According to DFT (r2SCAN), Li2ZnTiO4 [C222_1] has a net magnetic moment μ of 0.0 Bohr magnetons per atom. According to DFT-PBE, Dy4Ir7Sb6 [Im-3m] (remark: 4f moments left out) has a net magnetic moment μ of 0.0 Bohr magnetons per atom. According to rev-vdW-DF2, monoclinic NaSbS2 [C2/c] has a net magnetic moment μ of 0.0 Bohr magnetons per atom. According to DFT-PBE, SmNi3Zn2 [P6/mmm] (remark: 4f moments left out) has a net magnetic moment μ of 0.0 Bohr magnetons per atom. At the DFT (r2SCAN) level, Cu2Fe3PdO8 [R-3m] (remark: the magnetic order is undecided) shows a net magnetic moment μ of 0.4 Bohr magnetons per atom. At the DFT (r2SCAN) level, Mn12Ge4N3 [P4/m] shows a net magnetic moment μ of 0.0 Bohr magnetons per atom. At the DFT-PBE level, Mg7V2O9 [P-31m] shows a net magnetic moment μ of 0.0 Bohr magnetons per atom. According to r2SCAN+U, ZnMn4O5 [I-4m2] has a net magnetic moment μ of 0.0 Bohr magnetons per atom. According to DFT (r2SCAN), RhPtAl2 [P2_1] has a net magnetic moment μ of 0.0 Bohr magnetons per atom. According to hybrid DFT (HSE06), Na2SiN2 [P4_2/mcm] has a net magnetic moment μ of 0.0 Bohr magnetons per atom. At the r2SCAN+rVV10 level, Cs2O [Fd-3m] shows a net magnetic moment μ of 0.0 Bohr magnetons per atom. According to r2SCAN+U, beta-Fe2O(PO4) [I4_1/amd] has a net magnetic moment μ of 0.0 Bohr magnetons per atom. At the DFT (r2SCAN) level, EuAu3 [P63/mmc] shows a net magnetic moment μ of 0.0 Bohr magnetons per atom. According to r2SCAN+U, Mn2F5 [P-1] has a net magnetic moment μ of 0.0 Bohr magnetons per atom. According to r2SCAN+U, LaFeO3 [R-3] has a net magnetic moment μ of 0.0 Bohr magnetons per atom. Experimentally, LaFeO3 (orthorhombic perovskite, Pnma) has a saturation moment per atom of 0.0088 μB (single crystal, in a saturating field, weak ferromagnetic moment of canted antiferromagnet). At the DFT (r2SCAN) level, Sr3FeN3 [P6_3/m] shows a net magnetic moment μ of 0.0 Bohr magnetons per atom. At the DFT-PBE level, Ta6Ni7Ga6 [P-4m2] shows a net magnetic moment μ of 0.0 Bohr magnetons per atom. According to DFT-PBE, PbGeTeS [Pmn2_1] has a net magnetic moment μ of 0.0 Bohr magnetons per atom. At the r2SCAN+U level, LiLa2MnO6 [P2_1/c] shows a net magnetic moment μ of 0.2 Bohr magnetons per atom. According to DFT (r2SCAN), K2AgAu [Cmcm] has a net magnetic moment μ of 0.0 Bohr magnetons per atom. At the DFT-PBE level, SrW2P2 [I4/mmm] shows a net magnetic moment μ of 0.0 Bohr magnetons per atom. At the DFT (r2SCAN) level, monoclinic CaSi2O5 shows a net magnetic moment μ of 0.0 Bohr magnetons per atom. At the DFT (r2SCAN) level, ordered Cs0.25Rb0.25Li0.5Si [Imma] shows a net magnetic moment μ of 0.0 Bohr magnetons per atom. At the r2SCAN+U+rVV10 level, NaMnO2 [P2_1/c] shows a net magnetic moment μ of 0.0 Bohr magnetons per atom.